First-principles data

When the Asᵢ defect in HfO₄Zr in P2₁ (an ordered alloy) is calculated with r²SCAN with HSE06 band edges (remark: a lower state may be missing), the most positive stable charge is 5 e.

When Nb on Ge's site in zinc-blende GeSi in F-43m is calculated with HSE06, the most positive stable charge is 1 e and the lowest stable defect charge state is -1 e.

When the Y_Ce defect in ceria (CeO₂) in Fm3̄m is calculated with r²SCAN with HSE06 band edges (remark: this method missed its lab check), the most positive stable charge is 2 e and the lowest stable defect charge state is -1 e.

When the Naᵢ defect in wurtzite AlN is calculated with r²SCAN with HSE06 band edges (remark: a lower state may be missing; a further charge may be stable), the most positive stable charge is 1 e and the lowest stable defect charge state is 0.00 e.

When P on Ge's site in diamond-cubic Ge in Fd-3m is calculated with HSE06 (remark: this method missed its lab check), the most positive stable charge is 1 e and the lowest stable defect charge state is 0.00 e.

We ran dielectric-dependent range-separated hybrid r²SCAN on interstitial Fe inside the layer in free-standing monolayer 2H-MoS2 (remark: a further charge may be stable) and found that its stable charge state, max. is 1 e and its lowest thermodynamically stable charge state is 0.00 e.

When the Cᵢ defect in zeta-Nb₂O₅ is calculated with DD-RSH-CAM (remark: a further charge may be stable; a lower state may be missing; this method missed its lab check), the most positive stable charge is 4 e and the lowest stable defect charge state is 0.00 e.

We ran DD-RSH-CAM on Ni on C's site in 4H-SiC in P63mc (on the 2a site with 4 Si neighbours at a mean 1.89 Å) (remark: this method missed its lab check) and found that its most positive stable charge is 2 e.

We ran DD-RSH-CAM on Zn on Ta's site in B-Ta2O5 in C2/c (remark: the carriers may be the host's own; a charge may not be stable; a further charge may be stable) and found that its most positive stable charge is 3 e.

We ran DD-RSH-CAM on the Si_Ga defect in corundum-type Ga₂O₃ (remark: this method missed its lab check) and found that its most positive stable charge is 1 e and its lowest stable defect charge state is 0.00 e.

We ran HSE06 on the Liᵢ defect in rutile (O₂Ti) (remark: a lower state may be missing; a further charge may be stable; this method missed its lab check) and found that its most positive stable charge is 1 e and its lowest stable defect charge state is 0.00 e.

We ran r²SCAN with HSE06 band edges on interstitial Ti in CuAu-ordered GaAlAs2 in P-4m2 (an ordered alloy) (remark: a lower state may be missing; a further charge may be stable) and found that its most positive stable charge is 2 e and its lowest stable defect charge state is 0.00 e.